Simulation summary

Formula; Space group; System; Functional; Remark; Result
zinc-blende GaAs; F-43m, no. 216; Mg replacing Ga complexed with H at an interstitial site, charge 0, Cs symmetry, local vibrational mode: the 2nd highest of 5; DFT (r2SCAN); "the cell may be too small; less sure, as it changed much with one k-point"; "change in harmonic wavenumber upon deuteration at the defect's H site -160.6 cm-1; harmonic isotopic frequency ratio ω_H/ω_D (D substituted for the H atom of the defect) 1.348; change in harmonic vibrational wavenumber when magnesium-26 replaces magnesium-24 in the defect center -1.3 cm-1"
ring-closed CH(CH₂CH₃)CH₂CH₂CH₂CH₂ adsorbed on the aluminum-terminated (10-11) face of Ni₂Al₃; -; -; detailed balance with unit sticking on r²SCAN+rVV10//rev-vdW-DF2; the same calculation in rev-vdW-DF2 missed its lab check on binding energies; "lg(k_des/s⁻¹) at T = 200 °C 10.8; lg(k_des/s⁻¹) at T = 300 °C 11.8; lg(k_des/s⁻¹) at T = 400 °C 12.4"
gaseous Sc(NHMe)3; -; name: tris(methylamido)scandium; G0W0@ωB97X-D3(BJ)//ωB97X-D3(BJ); not checked against measurements; "negative of the energy of occupied level 1 relative to vacuum, counted from the highest, degenerate levels grouped 8.4 eV; negative of the energy of occupied level 2 relative to vacuum, counted from the highest, degenerate levels grouped 8.5 eV; negative of the energy of occupied level 3 relative to vacuum, counted from the highest, degenerate levels grouped 10.9 eV; negative of the energy of occupied level 4 relative to vacuum, counted from the highest, degenerate levels grouped 11.5 eV; negative of the energy of occupied level 5 relative to vacuum, counted from the highest, degenerate levels grouped 13.3 eV; negative of the energy of occupied level 6 relative to vacuum, counted from the highest, degenerate levels grouped 13.6 eV"
reaction Ni(tmeda)Cl2* → NiCl2* + tmeda* on Al/Ni-terminated NiAl(110) precovered with 11.0 H per nm²; -; 1.64 nm² cell, tmeda: tetramethylethylenediamine; RPBE//rev-vdW-DF2; "any barrier to entering the layer is left out; only an estimate, as no saddle converged; may be bound too weakly, as this method favours another spin"; apparent activation barrier, referenced to the gas-phase reactant 0.45 eV
clean Ni(111) single-crystal surface; -; ordered monolayer of the phosphonic acid C12H27O3P (R-PO(OH)2 → RPO3H* + ½ H2, R = dodecyl), surface density 3.21 molecules per nm², 1 in each cell; optB88-vdW on rev-vdW-DF2 geometries; "this kind of calculation missed its lab check; such changes were mostly too negative; noisy by about 0.05 eV"; coating-induced work function change -0.92 eV
bare Ru(0001); -; ordered monolayer of the thiol C6H5F9S (R-SH → RS* + ½ H2, R = 1H,1H,2H,2H-perfluorohexyl), 2.27 molecules per nm², 1 per cell; rev-vdW-DF2; not checked against measurements; "per-molecule reaction energy ΔE_r (from the uncoated surface and gaseous reactant, ΔE_r < 0 favorable) -2.59 eV; energy change per unit area on reaction of the gas with the uncoated surface (negative if energy is released) -5.9 eV/nm²; bare-substrate work function 5.38 eV"
an O vacancy with added 2 H near the interface of orthorhombic HfO2(100) on amorphous SiO2; -; 0.3 Å into the orthorhombic HfO2 from interface 1; HISS; "one site in one model; the passivant doesn't stay bonded at the defect; includes a wider rearrangement of the stack; its depth differs with its charge; the same calculation in HSE06 missed its lab check"; defect charge transition energy (+4/+2) above the valence band edge of orthorhombic HfO₂ 3.54 eV
low-quartz SiO₂(0001), bare, siloxane-terminated; -; "C atom (in C9H24HfN3; bonded to 2 H, N and C; one of 3 alike) of the adsorbed product of the step Hf(NEtMe)4 → Hf(NEtMe)3* + NEtMe*, surface concentration Γ = 0.70 nm⁻²"; HSE06 ΔSCF on r²SCAN+rVV10 geometries; "not checked against measurements; the product may have lower forms"; C 1s CLS relative to C bonded to 2 H, one N and one C in an isolated Hf(NEtMe)4 molecule 0.14 eV
beta-Ga2O3; C2/m; Sn on Ga's site next to Zn on Ga's site, charge +1, spin 1/2, on the Ga site with 4 O at a mean 1.84 Å and the Ga site with 6 O at a mean 2.00 Å, about Cs symmetry, nucleus: Ga with 4 O at 1.83 to 1.87 Å, 4.44 Å from the atom with the most spin, mean of 2 alike; DD-PBE0 on HSE06 geometries; -; "⁶⁹Ga quadrupole coupling constant -15.1 MHz; atomic spin population (Voronoi partitioning) 0.001 electrons"
PdSi; Pnma, no. 62; free-standing [010] NW (diameter 0.47 nm), 4 atoms per unit cell, composition Pd₂Si₂, T = 300 K, transport along the wire axis; DFT (r2SCAN); not checked against measurements; "conductance in the ballistic limit (Fermi energy shifted by -0.2 eV) 1.98 G₀; conductance in the ballistic limit (Fermi energy shifted by -0.1 eV) 1.63 G₀; conductance in the ballistic limit (Fermi energy shifted by +0.1 eV) 1.77 G₀; conductance in the ballistic limit (Fermi energy shifted by +0.2 eV) 2.95 G₀"
baddeleyite (ZrO₂); -; vanadium replacing Zr, charge 0, spin 1/2, about C1 symmetry, nucleus: O with 1 V at 1.76 Å and 2 Zr at 2.27 to 2.28 Å, 1.76 Å from the atom with the most spin; hybrid DFT (HSE06); -; "¹⁷O HFC principal value A_ii (lowest in magnitude) 2.76 MHz; ¹⁷O HFC principal value A_ii (second largest in magnitude) 7.38 MHz; ¹⁷O HFC principal value A_ii (greatest in magnitude) 15.4 MHz; core contribution to the ¹⁷O Fermi contact term -7.54 MHz"
amorphous In-Ga-Zn-O (In:Ga:Zn = 3:2:1); -; "Zn atom (neighbours O at 2.03, 2.05, 2.07, 2.29 and 2.31 Å; H at 1.69 Å; nearest metal Zn at 2.77 Å; 1.69 Å from the defect) at an O vacancy holding one H (charge -1; as H on metal; the missing O was bonded to 1 In, 2 Ga and 1 Zn; nearest metals Ga at 1.8 Å, In at 1.9 Å, Ga at 2.3 Å, Zn at 2.3 Å and Ga at 3.5 Å)"; HSE06 ΔSCF on r²SCAN geometries; "not checked against measurements; a learned potential made the glass; metals trap two of the electrons, and in HSE06 such forms are almost never as stable as charge +1; without the cell's charged background, about 0.2 eV higher per unit of positive charge"; E_B(Zn 2p) − ⟨E_B(Zn 2p, defect-free film)⟩ -0.11 eV
Rh(hfac)(CO)₂* → Rh(CF₃C(O)CC(CF₃)O)(CO)₂* + H* on Rh(211) + 5.6 Al/nm²; -; 1.78 nm² cell, hfac: hexafluoroacetylacetonate; harmonic transition-state theory on RPBE//rev-vdW-DF2; "the barrier may be too low, as DFT didn't follow the whole path; may be too fast, as any rise to the separated fragments isn't counted"; log10 of the reactive sticking coefficient at 300 °C -2.5
tetragonal SrTiO3; I4/mcm; Rh on Ti's site, net spin 1 μB at charge 0 and 0 μB at charge -1; DD-r²SCAN; "depends on the cell's size; may include a distortion of the host itself"; "mass-weighted atomic displacement between the relaxed 0 and -1 charge states 1.44 amu^½ Å; max. atomic displacement, 0/-1 0.07 Å"
water-solvated [Pd(C₂H₄NO₂)₂] complex; -; "square planar, singlet, ligand bound by 2 amine N and 2 carboxyl O; ligand, in any protonation state: glycinate"; ωB97M-V/SMD//B3LYP-D4 with no outer waters; -; "Pd–O(carboxyl) Wiberg bond index 0.35; Wiberg bond order of the Pd–N(amine) bond 0.38"
second transition structure for HO₂⁻ oxidation of the Si-Ge bond in water, Si(GeH₃)(SiH₃)(OH)-GeH₃ cluster representing SiGe; -; "3 further explicit waters, etchant at 1 mol/L, multistep oxidation; at this point: Ge-O forms, Si-Ge breaks, O-O breaks and H transfer"; ωB97M-V/SMD//B3LYP-D4; -; "Si-Ge Wiberg bond order (bond to the leaving group) 0.57; intrinsic atomic orbital partial charge on the central silicon atom 0.89 e; partial charge on the leaving germanium from intrinsic atomic orbital analysis 0.06 e"
non-crystalline Ga-Zn oxide of metal composition Ga:Zn = 2:1; -; "O atom (bonded to 2 Ga; 3.47 Å from the defect) at interstitial H (charge -1; as a hydroxyl; nearest metals Zn at 2.3 Å, Ga at 2.5 Å, Ga at 3.1 Å, Zn at 3.4 Å and Ga at 3.4 Å)"; DFT (r2SCAN); "not checked against measurements; a learned potential made the glass; metals trap two of the electrons; without the cell's charged background, about 0.2 eV higher per unit of positive charge; with the core hole its sign may differ"; "O 1s binding energy shift in the initial-state approximation, relative to the O mean in the pristine film -0.47 eV; initial-state contribution to the O 1s binding energy shift, referenced to the same atom with no defect present -0.16 eV"
aluminum substituted on a Si site at the CSL interface between C54-type TiSi₂(001) and Ta-terminated WC-type TaN(0001); -; solute density one per 1.38 nm², 7:19 coincidence cell, 4.2° rotation, TaN strained by -1.2% and -1.8%, cell setting with a shortest and c longest; DFT (r2SCAN); "not checked against measurements; an idealized interface, with no sites tried inside the TaN; the host has moments that may be an artifact"; E_seg at the most stable segregation site, relative to a substitutional site in bulk TiSi₂ (negative if bound) -0.28 eV
MoO₂(OH)-OMoO₂OH + H2C2O4 Mo-O bond-cleavage step in water, on a cluster model of MoO₃; -; 3 additional explicit waters, etchant concentration 1 mol/L, via initial coordination of the entering group to the metal; ωB97M-V/SMD//B3LYP-D4; "this method missed its lab check; no saddle was found, so a constrained structure stands in for it; includes the metal's uptake of water; the metal may hold too few waters; forms with a further bridge, which can be much lower, were left out"; ΔG_TS2 relative to the free reactants (Mo-O bond forming, T = 25 °C) 19.8 kJ mol⁻¹
alpha-Bi₂Se₃; -; P at an interstitial site; DD-RSH-CAM; "a lower state may be missing; a charge may not be stable; a further charge may be stable; this method missed its lab check"; "most positive thermodynamically stable charge state 5 e; lowest stable charge state q -1 e"
ScAl; Pm-3m, no. 221; vacancy-mediated Ca diffusion, starting pair Ca_Al–V_Al, lowest pair with Ca at Sc's site, elemental or spontaneous-vacancy rich limits, no competing compounds; PBEsol on r²SCAN geometries; "the same calculation in r2SCAN missed its lab check; the whole cell distorts, so it may depend on the cell's size; an upper bound; diffusion in real samples may be far faster"; "activation energy for diffusion including vacancy formation in the scandium-rich limit 3.18 eV; activation energy for diffusion including vacancy formation in the aluminum-rich limit 4.12 eV"
threefold-coordinated Ga atom with one dangling bond and three N neighbours, near the interface between HfO₂ and GaN(0001); -; 0.7 Å into the GaN from interface 1, the Ga face, (0001), of GaN against HfO2, total charge 0, reaction: Ga• + HF → Ga-F + H; LC-ωPBE; "one path at one site in one model; the released atom ends up bonded, not free; not checked against measurements"; E_TS − E_IS 0.69 eV
the aqueous conversion of [Y(C2H4O7P2)(H2O)4]⁻ (capped trigonal prismatic, singlet, ligand bound by 3 phosphoryl O, protonated at alcohol O) to [Y(C2H5O7P2)(OH)(H2O)4]⁻ (dodecahedral, singlet, ligand bound by 3 phosphoryl O, protonated at alcohol O and phosphoryl O); -; "balanced by liquid water; ligand, in any protonation state: 1-hydroxyethane-1,1-diphosphonate"; ωB97M-V/SMD//B3LYP-D4 with 12 explicit outer waters and a learned potential's vibrations; "not checked against measurements; unsure by about 10 kJ/mol"; Gibbs energy change under standard-state conditions at 25 °C 9.0 kJ mol⁻¹
wurtzite AlN; P63mc; Ga on Al's site next to interstitial H, charge 0, spin 1/2, about Cs symmetry, nucleus: Ga with 4 N at 1.94 to 1.95 Å, part of the defect, 2.46 Å from the atom with the most spin; hybrid DFT (HSE06); "this charge is never the stable one; the isotropic part lacks core polarization"; "gallium-69 hyperfine parameter along the principal axis of weakest coupling 16.4 MHz; ⁶⁹Ga principal hyperfine coupling constant (second largest in magnitude) 17.6 MHz; largest-magnitude principal value of the ⁶⁹Ga hyperfine tensor 21.1 MHz"